## SbSeCl (space group C2/m), (100) in-plane biaxial strain of +3%, no out-of-plane cell relaxation
rVV10 results
calculated energy band gap: 0.66 eV

## MnS (space group I-4m2)
r2SCAN results
highest phonon frequency at q = 0 for the cell used in the calculation: 297.1 cm⁻¹
largest local magnetic moment (spin contribution): 4.267 μ_B
measured: MnS (α, Fm-3m): ordered moment 5 μB (for Mn, low temperature, neutron diffraction)

## Ba2MgS2Cl2 (space group I4/mmm)
r2SCAN results
cell volume per atom: 27.9 Å^3/atom

## Ga4NAs2Sb (space group I-42m), at 1 GPa
HSE06 results
min. optical phonon freq. at Γ (imag. as negative): 83.48 cm⁻¹

## YIn2GaN4 (space group Pm)
PET-OMAD-S (machine-learned potential) results
ΔH_f: -0.51 eV atom⁻¹

## chalcopyrite ZnSiAs2 (space group I-42d)
LDA results
cell volume per atom: 20.9 Å^3/atom

## Zn6RuCa2 (space group P-3m1)
PBEsol results
min. optical phonon freq. at Γ (imag. as negative): 86.06 cm⁻¹
300 K lattice-scattering resistivity in the basal plane: 34.70 uOhm cm
ρ_c (phonon-limited, 300 K): 34.41 uOhm cm
dimensionless electron–phonon coupling λ_el-ph: 0.400
mean free path of electrons at room temperature: 5.775 nm

## PbCaTeBr2 (space group P2/m)
r2SCAN+rVV10 results
mean Pb–neighbor distance (6 nearest neighbors): 3.141 angstrom
mean Ca–neighbor distance (6 nearest neighbors): 3.049 angstrom

## TiZrTe4 (space group C2/m), under uniaxial strain of +2.4% in the [100] direction, other dimensions fixed
rVV10 results
remark: without LO-TO splitting
highest optical phonon frequency at Γ: 223 cm⁻¹

## C4N6 (space group Cmce), under 6 GPa pressure
MACE-MPA-0+D3(BJ) (machine-learned potential) results
remark: doubtful: it relaxed to a cell whose proportions differ from the given one's by over 8%
min. optical phonon freq. at Γ (imag. as negative): -51.89 cm⁻¹

## ZrTl2F6 (space group P-3m1), +1% (0001) biaxial strain
HSE06 results
calculated energy band gap: 6.08 eV

## Ni2Nb3Ta (space group Amm2)
HSE06 results
remark: without LO-TO splitting
highest optical phonon frequency at Γ: 257 cm⁻¹

## Hf2TiSe6 (space group R-3), -1.5% biaxial strain in the (0001) plane
rVV10 results
density of states within about 0.2 eV of the Fermi energy: 0.151 states/eV per atom
E(ε) − E(0): 4.509 meV atom⁻¹
mean in-plane normal stress in the tension-positive convention: -1.928 GPa

## NiRhSc2 (space group P4/mmm)
HSE06 results
cell volume per atom: 16.1 Å^3/atom

## NiHf2La (space group P4/mmm)
vdW-DF-cx results
remark: doubtful
average electron speed at the Fermi level: 2.716 10⁵ m/s

## NbZrHfN3 (space group P6_3mc)
PBEsol results
cell volume per atom: 11.2 Å^3/atom

## In3PAsSb (space group C222_1)
mBEEF results
cell volume per atom: 29.6 Å^3/atom

## In3VNb2Hf6 (space group Cmmm)
r2SCAN results
remark: doubtful
Debye temperature Θ_D from the average sound velocity: 255.1 K

## AlGaHf (space group P4/nmm)
HSE06 results
remark: doubtful: it includes the strain energy of another functional's geometry
ΔH_f: -0.43 eV atom⁻¹

## ZnK2Cs2As2 (space group R-3m)
r2SCAN results
cell volume per atom: 41.1 Å^3/atom

## Bi2GaScS6 (space group Pm)
r2SCAN+rVV10+SOC results
remark: doubtful
m_e*: 0.78 mₑ

## Sc3In2N5 (space group R3m)
PBEsol results
min. optical phonon freq. at Γ (imag. as negative): 51.46 cm⁻¹
one-third of the trace of the high-frequency dielectric tensor: 6.976
static refractive index n(0) averaged over directions: 2.641

## Ni3CoMn2Sc2 (space group Fmmm)
PBEsol results
remark: doubtful: it relaxed to a cell whose proportions differ from the given one's by over 8%
cell volume per atom: 13.1 Å^3/atom

## Sn2Pb2Se2TeS (space group Cm)
HSE06 results
a-axis lattice constant: 14.61 angstrom
b: 4.330 angstrom
c: 7.479 angstrom
density: 6.894 g/cm^3
average distance from each atom to its closest neighbor: 2.910 angstrom
angle between the a and c axes of the conventional cell: 99.31 deg